Formula & Symmetry & Functional & Cell volume per atom [Å³/atom] \\
\hline
CeZnAsN & R$\bar{3}$m & r2SCAN meta-GGA & 18.2 \\
NaCd$_2$MoF$_8$ & Cmmm & r²SCAN+U & 14.7 \\
InSn$_2$Sb & I$\bar{4}$2d & r²SCAN+rVV10 & 35.2 \\
K5CuO2Se & P4/mmm & r²SCAN+rVV10 & 26.6 \\